Within HISS, the Ta₃Te₄ (0001) surface (P6₃/m) (3.6-Å-thick slab) (remark: doubtful: it includes the strain energy of another functional's geometry) is found to have a surface energy of 0.46 J/m².
Within MACE-MPA-0 (machine-learned potential), C substituting for B (10-fold site) in Mo5B3 (Fmmm) (1 in 12) is found to have a substitution energy of 1.86 eV.
RhCoPt2 (R-3m) was studied in PBEsol, where its elastic constant C12 equals 196.4 GPa, its elastic constant C13 equals 169.8 GPa, its elastic constant C33 equals 440.2 GPa, its elastic constant C44 equals 105.6 GPa, its largest spin moment on one atom equals 1.889 μB and its Poisson's ratio (Hill average) equals 0.306.
Within EV93, the Rb₂Li₂PbO₄ (010) surface (C2/m) (6.9-Å-thick slab) is found to have an ionization potential of 3.47 eV.
the CdIn₄P₄Se (11-20) surface (R3m) (6.3-Å-thick slab) was studied in PET-OMat-S (machine-learned potential), where its surface energy equals 0.55 J/m².
InBi₄Te₇ (P-3m1) was studied in rVV10, where its elastic constant C33 equals 44.91 GPa, its elastic constant C44 equals 22.85 GPa and its Poisson's ratio (Hill average) equals 0.304.
Within r2SCAN, ordered AgGaSe₁.₇₅S₀.₂₅ (P1) is found to have a mean electron mass of 0.11 electron masses.
Within r2SCAN, the InNbO₄ (001) surface (P2/c) (5.1-Å-thick slab) is found to have an electron affinity of 4.06 eV.
Within HISS, the (11-20) surface of KLiRhF6 (P312) (7.8 Å film) is found to have an electron affinity of 7.00 eV.
A neutral Al vacancy (site 1 of 3) in In3Al3N2As4 (P3m1) (36-atom cell) was studied in HSE06, where its density of states within about 0.4 eV of the Fermi level equals 0.207 states/eV per atom.
The neutral Ru vacancy (next to 3 In and 6 La) in LaRuIn (P31m) (27 atoms/cell) was studied in PBEsol, where its density of states within about 0.4 eV of the Fermi level equals 0.775 states/eV per atom.
Within HSE06+D3(BJ), a neutral S vacancy (site 1 of 2) in TeS (P212121) (32-atom cell) is found to have a calculated widest gap near the Fermi level of 1.399 eV and a calculated gap between filled and empty levels of 1.399 eV.
A (001) surface slab of La₃Ni₃Ge₂ (ca. 8 Å thick, in the ordered crystal's own setting, outermost La sites occupied by Sc) was studied in vdW-DF2, where its work function equals 4.77 eV.
Within LDA, a Mg substitutional on Zn in BaZn₃P₃ (Pm-3n) (1-in-12 replacement) is found to have a density of states within about 0.4 eV of the Fermi level of 0.193 states/eV per atom.
Neutral interstitial C in Zr₂MnPt₉ (P4/mmm) (vs. pure elements, 24 atoms/cell) was studied in r2SCAN+rVV10 (remark: doubtful: it includes the strain energy of another functional's geometry), where its defect formation energy equals 2.81 eV.
Within HSE06, the (100) surface of SrB2C2 (P4/mbm) (10.8 Å film) is found to have a calculated smallest direct gap of 1.656 eV.
A (11-20) surface slab of BaMoF₆ (with a thickness of about 11 Å, orientation given in the ordered crystal's own axes) was studied in r2SCAN, where its electron affinity equals 5.44 eV.
In6PAs5 (Cm) was studied in r2SCAN, where its energy of formation equals -0.39 eV per atom.
Y2Rh2Au (P4/mbm) was studied in TM (remark: doubtful: it includes the strain energy of another functional's geometry), where its energy of formation equals -0.68 eV per atom.
the HfTiCu₃ (100) surface (P4/nmm) (7.9-Å-thick slab) was studied in PBEsol, where its density of states within about 0.2 eV of the Fermi level equals 0.769 states/eV per atom.
Rh₄Zn₃Sb (I4/mmm) was studied in PBEsol (remark: without LO-TO splitting), where its top optical phonon equals 230 cm⁻¹.
Zr₂Ni₂Au (P4/mbm) was studied in PET-OMat-S (machine-learned potential) (remark: without LO-TO splitting), where its top optical phonon equals 254 cm⁻¹.
Within r2SCAN, the Bi₃Sb₂Te₂ (100) surface (C2/m) (21.6-Å-thick slab) is found to have a mean distance to the nearest neighbour of 2.989 Å, a distance between the film's outermost nuclei of 20.14 Å and a shortest distance between two atoms of 2.901 Å.
Within PBEsol, the neutral C vacancy (next to 2 Nb, 2 Ta and 2 Ti) in ordered TiTa₀.₅Nb₀.₅C₂ (Pmmm) (vs. pure elements, 32 atoms/cell) is found to have a defect formation energy of 0.65 eV.